HfP2O6ClF (space group P3m1) by MS2 (remark: doubtful: it includes the strain energy of another functional's geometry) -> ΔH_mix relative to HfP2O6F2 (P-3m1) and HfP2O6Cl2 (P-3m1) -12.09 meV atom⁻¹